Computed values

crystal	symmetry	theory	remark	formation energy [eV per atom]
ZrPbO₄	I4₁/a, #88	HSE06	-	-2.12
ordered Mn₃Si₀.₂₅Ge₀.₇₅	Pm-3m, #221	r²SCAN	doubtful: the cells may be in different spin or electronic states, so their differences needn't come from the stated change	-0.01
Pd₉GaSn₂	P4/mmm, #123	AM05	-	-0.51
TaSn₂S₃TeSe₂	Cm, #8	HSE06+D3(BJ)	doubtful: it includes the strain energy of another functional's geometry	-0.56
Sr2LaFeO6	Fm-3m	WC	not the ground state	-2.55
Pt₂GeBi	Pbcm, #57	OFR2	doubtful: it includes the strain energy of another functional's geometry	-0.34
TiBr₂I	Cmcm, #63	N12	doubtful: it includes the strain energy of another functional's geometry	-1.05
Mo₂HfTaC₂N₂	C2/m, #12	r²SCAN	-	-0.66
Ca5InGa2	I4/mcm	r2SCAN+D3(BJ)	-	-0.49
BaSrCdPBi	Cmc2₁, #36	PBEsol+D3	doubtful: it includes the strain energy of another functional's geometry	-0.85
Na2SnCl4	Cmmm	HSE06	-	-1.50
PbCl₃	Fm-3m, #225	r²SCAN	-	-0.91